Calculated properties

At the r²SCAN+U level, triclinic NiAsO3 (P1, No. 1) shows a Pugh's ductility index (B/G) of 2.04, a compressional wave velocity of 5.72 km s⁻¹, a speed of sound (transverse waves) of 3.11 km s⁻¹, a vm of 3.47 km s⁻¹, a Debye temperature TD of 452 K and a minimum lattice contribution to the thermal conductivity of 1.3 W/mK.

At the r2SCAN meta-GGA level, monoclinic Rb2K(CO3)2 (C2/m, No. 12) shows a ⟨V_Bader⟩(Rb) of 26.2 Å³, a ⟨V_Bader⟩(K) of 19.4 Å³, a ⟨V_Bader⟩(C) of 3.2 Å³ and a ⟨V_Bader⟩(O) of 17.6 Å³.